First-principles data

[r2SCAN+rVV10] free-standing HfO₂ slab (parent phase: monoclinic P21/c, orientation: (1̄11), cation layers: 5), ε_∥ = -1.5% (biaxial), no surface passivation (remark: not checked against measurements): mean bond length of O bound to 2 cations (at the surface) = 1.96 Å, mean Bader charge of O bound to 2 cations (at the surface) = -1.21 e, mean bond length of O bound to 3 cations (at the surface) = 2.11 Å, mean Bader charge of O bound to 3 cations (at the surface) = -1.32 e, mean bond length of O bound to 4 cations (at the surface) = 2.17 Å, mean Bader charge of O bound to 4 cations (at the surface) = -1.35 e
[r2SCAN+rVV10] antipolar Pbca ZrO₂ (010) slab in vacuum (5 cation layers), hkl relative to a 10.1 Å × 5.3 Å × 5.1 Å cell, unpassivated (remark: not checked against measurements): mean bond length of O bound to 2 cations (at the surface) = 1.96 Å, mean Bader charge of O bound to 2 cations (at the surface) = -1.21 e, mean bond length of O bound to 3 cations (at the surface) = 2.10 Å, mean Bader charge of O bound to 3 cations (at the surface) = -1.33 e, mean bond length of O bound to 4 cations (at the surface) = 2.27 Å, mean Bader charge of O bound to 4 cations (at the surface) = -1.38 e
[r2SCAN+rVV10] vacuum-separated Hf₀.₅Zr₀.₅O₂ (101) slab containing 8 cation planes and constructed from the non-centrosymmetric orthorhombic structure (space group Pca2_1), alternating hafnium and zirconium planes, polar along c, strained +1.5% in both in-plane directions, both faces bare (remark: not checked against measurements; it may have no barrier to the lower form; only metastable): mean bond length of O bound to 2 cations (at the polarization's negative face) = 2.01 Å, mean Bader charge of O bound to 2 cations (at the polarization's negative face) = -1.27 e, mean bond length of O bound to 3 cations (at the polarization's negative face) = 2.10 Å, mean Bader charge of O bound to 3 cations (at the polarization's negative face) = -1.28 e